DFT results

r2SCAN run on LiZnPO4·H2O [Pca21] finished: H–O nearest-neighbor distance = 0.97 Å, P–O nearest-neighbor distance = 1.54 Å, Li–O nearest-neighbor distance = 1.91 Å, Zn–O nearest-neighbor distance = 1.93 Å
r2SCAN run on SrIr₂Ge₂ [I4/mmm] finished: Ir–Ge nearest-neighbor distance = 2.46 Å, Sr–Ge nearest-neighbor distance = 3.29 Å
r2SCAN run on Fe3Rh [Immm] finished: first-neighbor distance r(Fe–Fe) = 2.53 Å, Fe–Rh nearest-neighbor distance = 2.54 Å
r2SCAN run on ordered ScMg₀.₂Zn₀.₈ [P4/mmm] finished: Sc–Zn nearest-neighbor distance = 2.86 Å, Sc–Mg nearest-neighbor distance = 3.17 Å
r²SCAN+U run on KCr₃O₅ [C2/m] finished: Cr–O nearest-neighbor distance = 1.93 Å, K–O nearest-neighbor distance = 2.68 Å
r²SCAN+rVV10 run on BaS₃ [Aea2] finished: first-neighbor distance r(S–S) = 2.08 Å, Ba–S nearest-neighbor distance = 3.12 Å
r2SCAN run on Pu3NH5 [C2/c] finished: N–Pu nearest-neighbor distance = 2.22 Å, H–Pu nearest-neighbor distance = 2.31 Å
r2SCAN run on Fr₅RbF₆ [C2/m] finished: Rb–F nearest-neighbor distance = 2.90 Å, Fr–F nearest-neighbor distance = 3.02 Å
r2SCAN run on ScSbSe [P4/nmm] finished: Sc–Se nearest-neighbor distance = 2.72 Å, first-neighbor distance r(Sb–Sb) = 2.96 Å
r2SCAN run on Hf2TiInB [P4/mmm] finished: Ti–B nearest-neighbor distance = 2.18 Å, Hf–B nearest-neighbor distance = 2.29 Å, Hf–In nearest-neighbor distance = 3.16 Å
r2SCAN run on Ca₆Cu₂Au [Immm] finished: first-neighbor distance r(Cu–Cu) = 2.38 Å, Ca–Cu nearest-neighbor distance = 2.95 Å, Ca–Au nearest-neighbor distance = 3.17 Å
r2SCAN run on Cs₂Zn(N₃)₄ [Pca2₁] finished: first-neighbor distance r(N–N) = 1.15 Å, Zn–N nearest-neighbor distance = 1.98 Å, Cs–N nearest-neighbor distance = 3.17 Å
r²SCAN+rVV10 run on C₁₃H₁₄AgBF₄N₂S₂ [P1̄] finished: C–H nearest-neighbor distance = 1.08 Å, C–N nearest-neighbor distance = 1.34 Å, B–F nearest-neighbor distance = 1.40 Å, C–S nearest-neighbor distance = 1.74 Å, Ag–N nearest-neighbor distance = 2.15 Å
r2SCAN run on CaRu₂SiP [I4mm] finished: Ru–P nearest-neighbor distance = 2.32 Å, Ru–Si nearest-neighbor distance = 2.36 Å, Ca–Ru nearest-neighbor distance = 3.15 Å
r²SCAN+rVV10 run on C₁₂H₈F₆O₃ [P1̄] finished: H–O nearest-neighbor distance = 0.98 Å, C–H nearest-neighbor distance = 1.08 Å, C–F nearest-neighbor distance = 1.34 Å, first-neighbor distance r(C–C) = 1.36 Å, C–O nearest-neighbor distance = 1.36 Å
r²SCAN+U run on TlBa₂PuO₆ [C2/m] finished: Pu–O nearest-neighbor distance = 2.00 Å, Tl–O nearest-neighbor distance = 2.64 Å, Ba–O nearest-neighbor distance = 2.67 Å